{"compound": "Ti₃ZrSi₃Ge", "space_group": "Pm", "system": "-3% (001) biaxial strain", "method": "PET-OMat-S (machine-learned potential)", "V/N [Å³/atom]": 15.5}